Computed values

Formula; Functional; Result
Im-3m Mo(110) on R-3 MgPdF6(01-12); r2SCAN+rVV10; "shortest interatomic distance across the interface 2.05 Å; interface dipole barrier -3.23 eV"
GaSb(110) (F-43m) grown on Ta3N5(001) (Cmcm); r2SCAN+rVV10 with HSE06 band edges; "ΔE_v (GaSb relative to Ta3N5) 1.20 eV; ΔE_c (GaSb relative to Ta3N5) -0.423 eV"
Li3P(10-10) (P6_3/mmc) grown on CdSe(111)A (F-43m); r2SCAN+rVV10 with HSE06 band edges; "ΔE_v (Li3P relative to CdSe) 0.583 eV; ΔE_c (Li3P relative to CdSe) 0.478 eV"
InI(010) (Cmcm) grown on PbSe(100) (Fm-3m); r2SCAN+rVV10 with HSE06 band edges; "ΔE_v (InI relative to PbSe) -0.0827 eV; ΔE_c (InI relative to PbSe) 1.02 eV"